We ran ωB97M-V//ωB97X-D3(BJ) on gaseous Ni(OH)(dmamp) (name: (1-dimethylamino-2-methyl-2-propoxo)(hydroxo)nickel) (remark: spin-contaminated) and found that its O 2p AO contribution to the ionized MO (vertical ionization) is 30 %, its Ni 3d AO contribution to the ionized MO (vertical ionization) is 28 %, its N 2p AO contribution to the ionized MO (vertical ionization) is 23 %, its Ni 4s AO contribution to the ionized MO (vertical ionization) is 6 %, its H 1s AO contribution to the ionized MO (vertical ionization) is 5 % and its hole-orbital RMS radius (vertical ionisation) is 1.8 Å.

When an individual Ni atom on the (110) surface of Al is calculated with transition-state theory on RPBE with r2SCAN+rVV10's prefactor (remark: the same calculation in r2SCAN+rVV10 missed its lab check on barriers; the adatom is metastable, as it's lower once it enters or rearranges the surface; the prefactor is assumed, and may be tenfold off), the per-path rate constant for adatom exchange with a surface atom at 25 °C is 49000 s⁻¹, the per-path rate constant for adatom exchange with a surface atom at 100 °C is 1.9e+06 s⁻¹, the per-path rate constant for adatom exchange with a surface atom at 250 °C is 1.3e+08 s⁻¹ and the per-path rate constant for adatom exchange with a surface atom at 400 °C is 1.3e+09 s⁻¹.

When the ligand transfer F* + SiHCl(CH3)2 → Cl* + SiHF(CH3)2, which hands Cl to a top Zr atom (originally bonded to 6 F) on β-ZrF4(100) (1.54 nm² cell) is calculated with r2SCAN+rVV10 (remark: not checked against measurements), the most strongly bound state energy found, relative to the isolated reactants is -1.27 eV and the reaction energy from the most stable bound state found to the separated products is 1.13 eV.

When the aqueous conversion of [Au(C2H7NO)2(H2O)]³⁺ (square planar, singlet, ligand bound by 1 alcohol OH and 2 amine N, protonated at alcohol O and coordinated alcohol O) to [Au(C2H7NO)2(H2O)2]³⁺ (square planar, singlet, ligand bound by 2 amine N, protonated at alcohol O ×2) (balanced by liquid water; ligand, in any protonation state: ethanolamine) is calculated with LC-ωPBE-D3(BJ)/SMD//B3LYP-D4 with no outer waters (remark: not checked against measurements), the standard Gibbs energy change at 25 °C is 7.0 kJ/mol.

When an O atom (bonded to 1 In and 2 Ga; 3.82 Å from the defect) at interstitial H (charge -1; as a hydroxyl; nearest metals Zn at 2.4 Å, Ga at 2.4 Å, Ga at 2.5 Å, Ga at 2.7 Å and In at 2.9 Å) in amorphous In-Ga-Zn oxide (In:Ga:Zn = 3:2:1) is calculated with r²SCAN (remark: such values missed their lab check; a learned potential made the glass; metals trap two of the electrons, and in HSE06 such forms are almost never as stable as charge +1; includes a lasting rearrangement of the glass), the ¹⁷O quadrupole coupling C_Q (eQV_zz/h) is 5.48 MHz and the quadrupolar asymmetry parameter ηQ is 0.39.

When an O atom (bonded to 2 In and 1 Ga; 2.95 Å from the defect) at an O vacancy (charge 0; the missing O was bonded to 3 In and 1 Ga; nearest metals In at 1.7 Å, Ga at 1.8 Å, In at 2.2 Å, In at 2.6 Å and Ga at 3.0 Å) in amorphous In-Ga oxide (In:Ga = 1:1) is calculated with HSE06 on r2SCAN geometries (remark: such values missed their lab check; a learned potential made the glass), the ¹⁷O quadrupole coupling C_Q (eQV_zz/h) is 4.23 MHz.

When P on O's site in Dy2O3 [Ia-3] (with the pure elements as reservoirs) is calculated with HSE (remark: an unsure finite-size correction; the guest's 4f shell is frozen; not checked against measurements), the formation energy at the VBM for charge state +7 is -8.12 eV.

We ran rev-vdW-DF2 on the band of the antisymmetric Si-C stretch of CH3 bonded to Si (mixed with the rock of CH3 bonded to Si; 2 modes per cell) at the reacting site after the step O-H* + SiMe3(NMe2) → O-SiMe3* + HNMe2 on hydroxyl-terminated monoclinic HfO₂(1̄11) with 2.3 terminal and 2.3 bridged OH per nm² (1.3 nm² cell) (remark: the product may have lower forms) and found that its avg. bond length (stretching bonds) is 1.875 Å.

When a C dangling bond (backed by three C, a C on a Si site of the top layer) with added SH near the interface of SiO2 on the polar faces of 4H-SiC (model 4) (1.1 Å into the 4H-SiC from interface 1, the Si face, (0001), of 4H-SiC against SiO2) is calculated with HSE (remark: one site in one model; its depth differs with its charge; this method missed its lab check), the A_iso(33S) of the atom with the highest spin population, q = +1 is 33.4 MHz.

We ran r2SCAN+rVV10 on RuO₄ adsorption on fluorinated bixbyite Y₂O₃(111), bridging F coverage 3.1 nm⁻² (coverage 0.52 per nm², intact) (remark: not checked against measurements) and found that its ΔE_ads (negative means binding) is -1.35 eV.

We ran RPBE on interstitial O at the (11-21) twin boundary in WC-type TaN (one solute atom per 0.66 nm²) (remark: not checked against measurements) and found that its Rice-Wang change in cleavage work per impurity atom (negative when embrittling), impurity at its minimum-energy site on either cleaved surface is -4.07 eV.

We ran ωB97X-D3(BJ) on the transition state of the gas-phase ligand exchange Ti(CH3)2Cp2 + Si2H6 → TiH(CH3)Cp2 + CH3SiH2SiH3 (singlet path) and found that its imaginary-mode wavenumber (magnitude) is 147 cm-1, its bond length d_Ti–Si of the additional bond between the two reacting species is 2.88 Å, its Mayer bond order (MBO) of the additional Ti–Si bond linking the reactants is 0.32 and its sum of Hirshfeld charges on the atoms of the first reactant is 0.22 e.